DFT results

When CsNb$_{3}$Te$_{6}$ (P$\bar{1}$, no. 2) is calculated with r2SCAN, the net magnetic moment is 0.0 μB per atom.
When PdNb$_{2}$Te$_{6}$ (C2/m, no. 12) is calculated with r2SCAN+rVV10, the share of sunlight that a flat surface absorbs is 56 %, the plasmonic quality −ε1/ε2 at 633 nm is 0.00, the reflectance at 633 nm is 44 %, the transmittance of daylight through a film 10 nm thick is 31 %, the contrast of the reflectance between polarisations at 633 nm is 6 points and the mean ε2 of the transitions between bands from 800 to 2500 nm is 13.5.
When Na3Pt4B2 (Amm2) (wavelength: 633, thickness: 10) is calculated with PBEsol, from the optical spectrum, the plasma energy of the free electrons is 2.95 eV.
We ran the Bethe-Salpeter equation (on r2SCAN's bands) on Ba$_{3}$GeSi$_{2}$O$_{9}$ (C2/c, no. 15) (gap: G0W0) and found that its binding energy of the lowest singlet exciton by the Bethe-Salpeter equation is 0.792 eV, its height of the first bright exciton above the lowest singlet is 313 meV, its separation of the lowest singlet from the first that isn't dark is 0.000 meV, its total oscillator strength of the first bright exciton is 0.92 per nm³, its best-polarised oscillator strength of the first bright exciton is 2.7 per nm³ and its height of the lowest singlet exciton above the lowest triplet is 390.2 meV.
When GaAl (I4/mmm, no. 139) is calculated with r2SCAN, the volume is 17 Å³ per atom.
We ran HSE06+D3 on AlNSCl$_{3}$ (C2/m, no. 12) and found that its volume is 25 Å³ per atom.
When Li$_{3}$AlF$_{6}$ (R$\bar{3}$c, no. 167) is calculated with r2SCAN+rVV10, the calculated least direct gap is 7.99 eV.
When MgZrS$_{2}$ (P6$_{3}$/mmc, no. 194) is calculated with r2SCAN, the volume is 18 Å³ per atom.